Simulation summary

formula, space group, case, method, frequency below which phonons contribute 50% of κ_L in 100 nm grains [cm-1], frequency below which phonons contribute 90% of κ_L in 100 nm grains [cm-1]
Ac2(CN2)S2, #12, at a temperature of 600 K, DFT-r2SCAN, 55, 113